gas-phase reaction SiMe3(OiPr) → SiMe2(OiPr) + Me by CCSD(T)//PBE0-D3(BJ) → bond dissociation enthalpy at 298 K 388.4 kJ/mol
gaseous SiMe(OMe), name: methoxo(methyl)silicon by ωB97M-V//ωB97X-D3(BJ) (remark: more diffuse functions might bind the anion more; the ion is at best metastable) → Si 3p share of the extra electron's orbital in the relaxed anion 85 %, O 2p share of the extra electron's orbital in the relaxed anion 6 %, share of the extra electron's orbital in the relaxed anion that lies outside the free atoms' occupied shells 5 %, root-mean-square radius of the extra electron's orbital in the relaxed anion 2.3 Å
single F-for-O substitution in an amorphous oxide with cation composition In:Ga:Zn = 1:3:2, +1 charge state, F as fluoride coordinated to one Ga (1.98 Å) and two In (2.24, 2.29 Å) by r2SCAN (remark: a learned potential made the glass) → highest harmonic wavenumber of the defect's atoms, with the host held 422 cm-1, Bader charge of that F -0.79 e
Ga1 N1, cadmium on the gallium site (CdGa), using elemental reference phases for the atomic chemical potentials by r²SCAN with HSE06 band edges (remark: not checked against measurements) → formation energy with Fermi level in mid gap 3.30 eV, most stable charge with Fermi level in mid gap -1 e
O at the asymmetric 52.2° grain boundary (3 -4 0)/(2 -11 10) (Σ75) in fcc Rh, lowest arrangement found, 5.54 solute atoms per nm² by RPBE (remark: not checked against measurements; the solute changed the boundary's structure) → segregation energy from its most stable site in bulk Rh (negative if bound) (mean per solute atom) -1.81 eV
MoO<sub>2</sub>I<sub>2</sub>(ads) on Mo(111) by r²SCAN+rVV10//rev-vdW-DF2 (remark: the same calculation in rev-vdW-DF2 missed its lab check; a bond is so stretched that an adsorbate may be little more than its pieces; some starts fell apart, so it may be short-lived) → adsorption energy (negative if bound) -8.03 eV, formation energy (against Mo(s), HI(g), H2O(g) and H2(g)) -8.44 eV
Σ51 (551)[1-10] symmetric tilt grain boundary in CsCl-type RhAl by PBEsol (remark: not checked against measurements) → work of separation 3.05 J/m²
germanium dangling bond with two Ge neighbors and one O neighbor, near the interface between Ge(001) and GeO<sub>2</sub>, 0.9 Å into the Ge from interface 1, total charge 0, reaction: Ge-H + H2O → Ge-OH + H2 by r2SCAN (remark: one path at one site in one model; an end point may not be fully relaxed; more than one step, with one saddle converged; the path dips below its start; the products have a lower arrangement; only H's modes are counted; not checked against measurements) → zero-point correction to the forward barrier (with hydrogen) -0.180 eV, zero-point correction to the forward barrier (with deuterium) -0.127 eV, zero-point correction to the reverse barrier (with hydrogen) -0.068 eV, zero-point correction to the reverse barrier (with deuterium) -0.048 eV, zero-point correction to the reaction energy (with hydrogen) -0.112 eV, zero-point correction to the reaction energy (with deuterium) -0.079 eV
clean TiN(100) surface, tricarbonyl(trimethylenemethane)ruthenium adsorbed on a full inhibitor layer of N,N-dimethylaniline (bound by PhNMe2 → C8H10N* + ½ H2; 2.2 per nm²), less one molecule per cell,, supercell area 1.78 nm², p<sub>gas</sub> = 10 Pa by transition-state theory on r²SCAN+rVV10 (remark: not checked against measurements; its electronic state is in doubt; with estimated vibrations) → log10 of the equilibrium fractional coverage by the intact molecule, ignoring reactions (250 °C) -4.9
amorphous Al2O3 with 7.2 OH per nm², reaction Mo(C6H6)2 → Mo(C6H6)* + C6H6 at a full inhibitor layer of bis(dimethylamino)dimethylsilane (bound by SiMe2(NMe2)2 + H* → SiC4H12N* + C2H7N; 1.8 per nm²), 1.11 nm² cell by rev-vdW-DF2//r²SCAN+rVV10 (remark: not checked against measurements; from a constrained structure, not a true saddle; one patch of a glass that a learned potential made; the slab has a lower form) → activation barrier (from the adsorbed state) 1.72 eV
hydroxylated monoclinic ZrO<sub>2</sub> (-111) facet with 4.5 μ-OH groups per nm², N atom (in C12H33HfN4; bonded to H, 2 C and Hf; donating an H bond to O) of reacted Hf(NEtMe)4 (turned into C12H33HfN4 (with H from the slab, on O and Zr)), coverage 0.75 × 10¹⁴ cm⁻² by HSE06 ΔSCF on r²SCAN+rVV10 geometries (remark: its lab check passed, but had no case like this; other products may be lower) → core-level N 1s binding energy (from the vacuum level of the adsorbate-free surface, calibrated to one measured line) 403.93 eV
the gas-phase dissociative ionization e⁻ + InMe3(NH3) → InMe2(NH3) + CH3⁺ + 2 e⁻ by ωB97M-V//ωB97X-D3(BJ) (remark: not checked against measurements) → thermochemical threshold energy at 0 K 12.60 eV
amorphous 2:3:1 indium-gallium-zinc oxide, Ga atom (with a share of the trapped electrons; neighbours O at 1.94, 2.01 and 2.05 Å; nearest metal In at 2.68 Å; 1.8 Å from the defect) at an O vacancy holding one H (charge -1; as H on metal; the missing O was bonded to 1 In and 2 Ga; nearest metals Ga at 1.8 Å, Ga at 1.8 Å, In at 2.1 Å, Ga at 3.6 Å and Ga at 3.6 Å) by r2SCAN (remark: such values missed their lab check; a learned potential made the glass; it may ionize in a larger cell; metals trap two of the electrons, and in HSE06 such forms are almost never as stable as charge +1) → quadrupole coupling C_Q of ⁷¹Ga -28.0 MHz, field-gradient asymmetry η 0.48
H-covered Si(001)-2×1, with its top three layers of Ge, reaction H* + H* → H2(g) (recombinative desorption; both atoms leave one Ge atom) with both atoms from the first of two neighbouring top atoms that aren't dimerised (GeH-H and GeH-H), lateral cell area of 2.36 nm² by r²SCAN+rVV10 (remark: not checked against measurements; includes a rearrangement after desorption) → desorption energy of the gaseous product -0.23 eV
Si, zinc on a lattice site adjacent to a nickel interstitial (Zn<sub>Si</sub>–Ni<sub>i</sub>), net spin moment: 2 μB for charge 0, 1 μB for charge -1 by DD-r²SCAN (remark: the spin is unsure; such values missed their lab check) → relaxation energy (charge 0, from the geometry of charge -1) 0.09 eV, Huang Rhys factor (charge 0, from the geometry of charge -1) 5.3, effective phonon energy (charge 0, along the 0/-1 configuration coordinate) 17 meV, relaxation energy (charge -1, from the geometry of charge 0) 0.09 eV, Huang Rhys factor (charge -1, from the geometry of charge 0) 5.1, effective phonon energy (charge -1, along the 0/-1 configuration coordinate) 17 meV
transition state in the aqueous cleavage of the Si-N bond of Si(OH)-NH at a corner of the cage Si4(NH)6, whose other corners bear H (a cluster model of silicon nitride) by HF2⁻, 3 further explicit waters, etchant at 1 mol/L, direct path with no adduct; at this point: Si-F forms and Si-N breaks by B3LYP-D4/C-PCM → Si-N distance (bond to the leaving group) 1.878 Å, magnitude of the imaginary frequency 31 cm-1, Si-F distance (forming bond) 2.785 Å, angle between the forming bond and the bond to the leaving group 174 degrees
Pca2₁ ZrO<sub>2</sub> with 6.25% B on cation sites, compensated by vacancies on 1.56% of O sites, σ = 0, Zr<sub>30</sub>B<sub>2</sub>O<sub>63</sub> SQS (one configuration), monodomain, direction 1 = longest axis, direction 3 = +P defined from the fluorite structure by HSE06 (remark: not checked against measurements) → elastic constant C11 323 GPa, elastic constant C22 357 GPa, elastic constant C33 353 GPa, elastic constant C23 125 GPa, elastic constant C13 104 GPa, elastic constant C12 127 GPa
Ru(0001)-p(2×2)-O (θ = 1/4, hcp sites), C atom (bonded to 3 H and N; C-N 1.41 Å; one of 2 alike) of intact adsorbed SiMe2(NMe2)2, coverage 0.99 × 10¹⁴ cm⁻² by r²SCAN on r²SCAN+rVV10 geometries → Bader charge of C (ground state) 0.41 e, Bader charge of C (with the core hole, counting its charge) -0.73 e, adsorbate's gain of Bader electrons with the core hole (which overstates the charge transfer) 0.48
EtCOOH adsorbed on amorphous SiO2 with 4.1 Si-CH3 per nm², molecularly adsorbed at 0.69 per nm² by ωB97M-V//r²SCAN+rVV10 (remark: not checked against measurements; one small patch, and a learned potential made the glass; at best metastable, as a reacted form is lower in r2SCAN+rVV10) → adsorption energy (negative if bound) -0.69 eV
InGaZnO4 (space group P2/m), Si on Ga's site next to a vacancy of In, Ga and Zn ordered in rows, charge -1, spin 1/2, on the In site with 6 O at a mean 2.19 Å, about C1 symmetry, nucleus: Zn with 5 O at 1.96 to 2.18 Å, 2.02 Å from the atom with the most spin by PBEsol on HSE06 geometries → quadrupole coupling eQVzz/h of ⁶⁷Zn 7.49 MHz, net spin on the atom (in its Voronoi cell) 0.030 electrons
amorphous In-Ga-Zn oxide (In:Ga:Zn = 3:2:1), O atom (bonded to 2 In and 1 Ga; 3.44 Å from the defect) at interstitial H (charge -1; as a hydroxyl; nearest metals In at 2.6 Å, In at 2.7 Å, In at 2.9 Å, In at 2.9 Å and Ga at 3.2 Å) by HSE06 on r²SCAN geometries (remark: such values missed their lab check; a learned potential made the glass; it may ionize in a larger cell; metals trap two of the electrons, and in HSE06 such forms are almost never as stable as charge +1) → quadrupole coupling C_Q of ¹⁷O 4.99 MHz
the aqueous cleavage of the Si-Si bond of Si(OSiH3)(SiH3)(OH)-SiH3 (a cluster model of silicon with oxygen) by water, 3 further explicit waters, in pure water, associative path by ωB97M-V/SMD//B3LYP-D4 (remark: this method missed its lab check) → Gibbs energy of the reactant complex relative to the separated reactants (25 °C) 17.3 kJ/mol, Gibbs energy of the first intermediate relative to the separated reactants (adduct, 25 °C) 84.3 kJ/mol, Gibbs energy of the second transition state relative to the separated reactants (Si-Si breaks, 25 °C) 87.7 kJ/mol, Gibbs energy of the second intermediate relative to the separated reactants (with the bond broken and a new group on the center, 25 °C) 70.6 kJ/mol, Gibbs energy of the product complex relative to the separated reactants (25 °C) -101.7 kJ/mol
N vacancy close to the Si<sub>3</sub>N<sub>4</sub>/GaN interface for the two polar orientations of GaN, interface 2, GaN (000-1) (N face)/amorphous Si<sub>3</sub>N<sub>4</sub>, d = 4.0 Å into the Si<sub>3</sub>N<sub>4</sub>, site bonded to 3 Si atoms by HSE06 (remark: one site in one model; this method missed its lab check) → isotropic Si-29 hyperfine coupling of the atom with the most spin (charge state +2) -859.8 MHz
amorphous 1:1:2 indium-gallium-zinc oxide, O vacancy holding one H (charge 0; as H on metal; the missing O was bonded to 1 In, 1 Ga and 2 Zn; nearest metals In at 2.0 Å, In at 2.0 Å, Zn at 2.1 Å, Ga at 2.6 Å and Zn at 3.3 Å) by LAK on r²SCAN geometries (remark: not checked against measurements; a learned potential made the glass; it may ionize in a larger cell; this form is never the stable one in HSE06) → standard deviation of the whole ESR pattern from In, Ga and H hyperfine splittings 247.0 mT, standard deviation of the whole ESR pattern from In, Ga and H hyperfine splittings (without the nucleus that adds most) 140.2 mT, participation ratio of the spin (as a share of a cell of about 160 atoms) 0.079